Simulation summary

Crystal; Symmetry; Case; Functional; Closest He-Ta contact [angstrom]; Distance from He to the nearest ideal Ta lattice site [angstrom]
Ta; Im-3m; He_i defect, most stable site, He next to 4 Ta; r2SCAN; 2.02; 1.85